First-principles data

crystal & symmetry & case & functional & remark & result \\
\hline
formation of rearranged CH$_2$FCH$_2$⁺ from CH$_2$FCH$_2$F⁺ by F-atom loss in the gas phase & - & parent molecule: 1,2-difluoroethane & ωB97M-V//ωB97X-D3(BJ) & not checked against measurements & energy of dissociation at 0 K 1.13 eV \\
a-SiO$_2$ slab with 4.1 surface OH per nm² & - & reaction [C2H3O2]* + RuCp2 → C5H5* + [C2H3O2]Ru(C5H5) (RuCp2 = bis(cyclopentadienyl)ruthenium) at a full inhibitor layer of acetic acid (bound by AcOH + OH* → C2H3O2* + H2O; 3.4 per nm²), less one molecule per cell,, 1.45 nm² periodic slab, gas held at 10 Pa & transition-state theory on rev-vdW-DF2//r2SCAN+rVV10 & not checked against measurements; from a constrained structure, not a true saddle; one patch of a glass that a learned potential made; the slab has a lower form; with estimated vibrations & log₁₀ of the net reaction rate per surface site (s⁻¹) at 150 °C, side reactions ignored -28.8; log₁₀ of the net reaction rate per surface site (s⁻¹) at 250 °C, side reactions ignored -23.4; log₁₀ of the net reaction rate per surface site (s⁻¹) at 350 °C, side reactions ignored -19.8 \\
amorphous In-Zn-O with In:Zn = 1:5 & - & Zn atom (bonded to 3 O and 1 H; to 4 O without the defect; 1.81 Å from the defect) at an O vacancy holding one H (charge +1; as H on metal; the missing O was bonded to 4 Zn; nearest metals Zn at 2.0 Å, Zn at 2.1 Å, Zn at 2.2 Å, Zn at 2.6 Å and Zn at 3.6 Å) & r2SCAN & such values missed their lab check; a learned potential made the glass; includes a lasting rearrangement of the glass & ⁶⁷Zn NMR quadrupolar coupling parameter C_Q -25.5 MHz; electric field gradient asymmetry parameter 0.83 \\
non-crystalline InGaZnO$_4$ & - & In atom (with a share of the trapped electrons; neighbours O at 2.15, 2.16, 2.27 and 2.43 Å; nearest metal Zn at 2.94 Å; 1.88 Å from the defect) at an O vacancy (charge 0; the missing O was bonded to 1 In and 2 Zn; nearest metals Zn at 1.9 Å, In at 1.9 Å, Zn at 2.3 Å, Ga at 2.8 Å and Ga at 3.0 Å) & HSE06 ΔSCF on r2SCAN geometries & not checked against measurements; a learned potential made the glass & In 3d core-level binding energy shift relative to the In average in the defect-free film -0.61 eV \\
the (-131) twin boundary in monoclinic HfO2 & - & - & r2SCAN & not checked against measurements & γ$_{GB}$ 1.356 J/m2; excess volume per unit area 0.22 Å \\
gas-phase dissociative electron attachment e⁻ + BMe2(OSiMe3) → BMe2 + OSiMe3⁻ & - & - & ωB97M-V//ωB97X-D3(BJ) & not checked against measurements & thermochemical reaction threshold ΔE(0 K) 3.57 eV \\
aqueous conversion of [In(CH4N2S)(H2O)5]³⁺ (octahedral, singlet, ligand bound by 1 S) to [In(CH4N2S)(H2O)6]³⁺ (pentagonal bipyramidal, singlet, ligand bound by 1 S) & - & balanced by liquid water; ligand, in any protonation state: thiourea & r2SCAN-D4/SMD//B3LYP-D4 with no outer waters & not checked against measurements & standard ΔG at 25 °C 15.0 kJ mol⁻¹ \\
gaseous MoO2(NH2) & - & name: amidodioxomolybdenum & ωB97M-V//ωB97X-D3(BJ) & - & Mo(4d) character of the attached electron's orbital at the anion's equilibrium geometry 62 %; Mo(5s) character of the attached electron's orbital at the anion's equilibrium geometry 26 %; O(2p) character of the attached electron's orbital at the anion's equilibrium geometry 9 %; r$_{rms}$ (added-electron orbital, anion at its optimized geometry) 1.6 Å \\
the reaction Al(N(CH3)2)(CH3)2* → Al(CH3)2* + N(CH3)2* on Mo(321) & - & - & harmonic transition-state theory on r2SCAN+rVV10//rev-vdW-DF2 & the same calculation in rev-vdW-DF2 missed its lab check on barriers & log10 k$_f$(200 °C) in s⁻¹ 11.9; log10 k$_f$(300 °C) in s⁻¹ 12.1; log10 k$_f$(400 °C) in s⁻¹ 12.3; lg(k$_{rev}$/s⁻¹) at 300 °C, site-normalised, unit coverages 4.7; log10 of the reactive sticking coefficient at 300 °C 0.0 \\
dissociation of adsorbed (CH$_3$)$_3$CNH$_2$ into adsorbed CH$_3$C(CH$_2$)(CH$_3$)NH$_2$ and H on NH-precovered Rh(111) (7.9 NH per nm²) & - & A = 1.01 nm² & optB88-vdW//rev-vdW-DF2 & the same calculation in rev-vdW-DF2 missed its lab check on clean surfaces' barriers; the layer rearranges into a higher form than its reference, and a lower one may exist & energy barrier for the surface reaction from the adsorbed initial state 1.80 eV; apparent activation energy relative to the gas-phase reactant 1.13 eV \\
Si–Ge bond cleavage in SiHF$_2$-GeH$_3$ (a cluster model of SiGe) by HF in aqueous solution & - & 3 additional explicit water molecules, 1 M etchant, associative mechanism & DLPNO-CCSD(T)/CBS//B3LYP-D4 plus ωB97M-V/SMD solvation & this method missed its lab check; ωB97M-V's barriers for Ge and SiGe are far above those from measured etch rates & Gibbs free energy of activation ΔG‡ at 25 °C for the greatest climb from the reactants or any previously reached minimum 70.8 kJ mol⁻¹; decadic logarithm of the Eyring–Polanyi rate per bond in s⁻¹ at 25 °C with etchant at 1 mol dm⁻³ 0.4 \\
Si2ON2 & Cmc21 & Ca on Si's site & r2SCAN & this charge state isn't settled & Bader charge of the Ca atom in charge state +4 1.59 e; Bader charge of the Ca atom in charge state +2 1.56 e; Bader charge of the Ca atom in charge state -2 1.50 e \\